r²SCAN+rVV10 run on Y-substituted Pbca Hf0.5Zr0.5O2 (antipolar orthorhombic), Y/(all cations) = 12.5%, compensating O vacancy site fraction = 3.12%, clamped to the polar phase's (001) plane at 0% biaxial strain, in its own lowest orientation, one quasi-random Hf14Zr14Y4O62 cell finished: mean Bader charge of Y = 2.25 e, mean Bader charge of Hf = 2.72 e, mean Bader charge of Zr = 2.68 e, mean Bader charge of O = -1.36 e